When C17H19N in P-1 is calculated with r2SCAN+rVV10 shifted to the HSE06 gap, the direct absorption edge (α = 1 μm⁻¹) is 4.97 eV, the theoretical onset energy in excess of the band gap Eg is 0.24 eV, the direct absorption edge (α = 10 μm⁻¹) is 5.66 eV, the absorption coefficient at 589 nm from direct transitions is 0.00 per μm and the theoretical maximum power conversion efficiency of a 0.5 μm thick solar cell from direct absorption is 0.0 %. We ran r2SCAN shifted to the HSE06 gap on Ba2AgF8 in Immm and found that its direct absorption edge (α = 1 μm⁻¹) is 3.14 eV, its theoretical onset energy in excess of the band gap Eg is 0.11 eV, its direct absorption edge (α = 10 μm⁻¹) is 3.79 eV, its absorption coefficient at 589 nm from direct transitions is 0.00 per μm and its theoretical maximum power conversion efficiency of a 0.5 μm thick solar cell from direct absorption is 3.0 %.